When trigonal Mg-Zr-Au-Zn compound MgZrAu2Zn2 (P-3m1) is calculated with r²SCAN, the volume per atom is 17.6 Å3/atom.

We ran r2SCAN+SOC on TaO2Br (Cmcm) and found that its r²SCAN energy gap with spin-orbit interaction is 2.00 eV.

We ran r²SCAN on trigonal As2PY3 (P-3m1) and found that its ε2^inter(0.5 eV) is 0.70, its ε2^inter(0.75 eV) is 0.36, its ε2^inter(1 eV) is 6.2, its ε2^inter(1.25 eV) is 10, its ε2^inter(1.5 eV) is 12 and its ε2^inter(2 eV) is 9.8.

We ran r2SCAN+rVV10 on tetragonal AgPSe4Tl2 (I-4) and found that its formation energy relative to the convex hull is 44 meV atom⁻¹, its E_coh per atom is 3.06 eV per atom, its ρ_calc is 6.44 g/cm³ and its formation energy with SOC is -0.240 eV per atom.